Simulation summary

InTe2 (P-3m1)
functional: PET-OMAD-S (machine-learned potential)
remark: doubtful: it includes the strain energy of another functional's geometry
ΔE relative to Cmcm: 39.59 meV atom⁻¹